First-principles data

## TaMoRuCo2Rh3 (Pm, monoclinic)
r2SCAN results
average DOS within approximately ±0.4 eV of the Fermi level: 0.738 states/eV per atom
ΔE_mix vs. Amm2 TaMoRuCo5 and Amm2 TaMoRuRh5: 32.82 meV atom⁻¹

## La3YGa4 (P4/mmm)
r2SCAN+SOC results
average DOS within approximately ±0.4 eV of the Fermi level: 0.546 states/eV per atom

## TaIrAl (P-62m, hexagonal), (10-10) surface, 6.4 Å film
r2SCAN results
WF: 4.45 eV

## PtAgGa2 (Pmc2_1, orthorhombic)
SevenNet-l3i5 (machine-learned potential) results
Debye temperature from elastic wave velocities: 179.7 K

## LaPdMnGe2 (I-4m2, tetragonal)
PBEsol results
wavenumber of the lowest-lying optical phonon at the Brillouin zone centre (negative if imaginary): 76.04 cm⁻¹

## L12 FePd3 (Pm-3m, cubic), Ta-for-Pd substitution (Ta_{Pd}), 1 in 24
r2SCAN results
remark: doubtful
total spin magnetic moment of the cell: 32.06 μB

## scheelite-type YVO4, La-for-vanadium substitution (La_{V}), 1 in 4
PBEsol+SOC results
total spin magnetic moment of the cell: 1.999 μB
maximum spin magnetic moment on a single atom: 0.431 μB
maximum on-site orbital magnetic moment (absolute value): 0.003 μB

## Y6MnSn2, film, in (10-10) orientation,, about 14 Å thick (on the ordered crystal's own axes), with Pb for the outermost Sn
HSE06 results
WF: 3.14 eV

## LaPbSbO6 (P312, trigonal)
HSE06 results
mean atomic volume: 14.8 A^3/atom

## PdAu2Sn6 (C2/m, monoclinic), (100) surface, 20.2 Å film
r2SCAN results
WF: 4.41 eV

## DyCuOSe (P4/nmm, tetragonal)
TASK results
remark: not the ground state
maximum spin magnetic moment on a single atom: 4.751 μB

## TiTaSb (I4/mmm, tetragonal)
r2SCAN results
unit cell dimension a: 4.034 Å
c-axis length: 14.33 Å

## Ca4Y7PbO16 (C2, monoclinic), middle pair
SevenNet-l3i5+D3(BJ) (machine-learned potential) results
energy of the pair relative to the two isolated defects: -0.153 eV

## Nb2CoSi2 (C2/m, monoclinic)
SG4 results
average DOS within approximately ±0.2 eV of the Fermi level: 0.548 states/eV per atom

## Sr2ZrSnO6 (P2_1/c, monoclinic), (010) surface, 8.7 Å film
r2SCAN results
calculated electronic band gap: 3.06 eV

## FeCo3Rh4As8 (Cm, monoclinic)
PET-OMat-S (machine-learned potential) results
E_form: -0.33 eV/atom

## NaBS2 (R-3c, rhombohedral), As-for-S substitution (As_{S}) (2-fold site), 1 in 24
HSE06 results
calculated widest DOS gap near the Fermi level EF: 2.072 eV
calculated occupied-unoccupied gap: 1.367 eV
total spin magnetic moment of the cell: 1 μB
maximum spin magnetic moment on a single atom: 0.237 μB

## Rh3Ga (Pm-3m), (111) surface, 8.8 Å film
PBEsol results
average DOS within approximately ±0.2 eV of the Fermi level: 1.232 states/eV per atom

## La2Ir4RhGe3 (P-4m2, tetragonal), neutral vacancy on the La sublattice (V_{La}), 30-atom cell, from the pure elements
r2SCAN results
E_form: 4.95 eV

## KNa2VO4, (100) film, about 14 Å thick (on the ordered crystal's own axes)
PBEsol results
ionization potential (IP): 6.14 eV

## MgCd2STe2 (Cm, monoclinic), (010) surface, 4.4 Å film
PBEsol+D3(BJ) results
ionization potential (IP): 5.75 eV

## CaNi2O5 (Pmmn, orthorhombic), (100) surface, 5.4 Å film
r2SCAN results
E_vac − E_CBM: 4.22 eV

## Fe6Co2N (I4/mmm, tetragonal), (101) surface, 8.2 Å film
r2SCAN results
average DOS within approximately ±0.2 eV of the Fermi level: 0.482 states/eV per atom
spin polarization ratio near the Fermi energy: -43.10 %
maximum spin magnetic moment on a single atom: 2.939 μB

## MgCdZn2S4 (P3m1), Ag substituting for Cd, 1 in 4
AM05 results
remark: doubtful: it includes the strain energy of another functional's geometry
energy of substitution: 1.85 eV

## Mo5Se8Te2, freestanding sheet
HSE06 results
E_vac − E_CBM: 3.57 eV

## LaRhAl4Si2 (P4/mmm, tetragonal), neutral C interstitial defect (C_{i}), 32-atom cell, from the pure elements
PBEsol results
E_form: 2.21 eV

## CeIrAlH2 (P6_3/mmc, hexagonal), neutral vacancy on the H sublattice (V_{H}), 30-atom cell, from the pure elements
MACE-MPA-0 (machine-learned potential) results
E_form: 0.89 eV

## CdInPSe (R3m, rhombohedral), (11-20) surface, 8.4 Å film
r2SCAN results
E_vac − E_CBM: 4.04 eV

## ZrTiS4 (P2/m, monoclinic)
r2SCAN results
reciprocal of the direction-averaged inverse hole effective mass: 0.307 mₑ

## SrMg2Y (P4/mmm, tetragonal), (110) surface, 11.1 Å film
PBEsol results
average DOS within approximately ±0.2 eV of the Fermi level: 1.037 states/eV per atom

## Pt2AuCu (P63/mmc), (11-20) surface, 4.1 Å film
HSE06 results
remark: doubtful: it includes the strain energy of another functional's geometry
specific surface energy: 1.75 J m-2

## L12 TiAl3 (Pm-3m, cubic), Pb-for-Ti substitution (Pb_{Ti}), 1 in 8
WC results
average DOS within approximately ±0.4 eV of the Fermi level: 0.572 states/eV per atom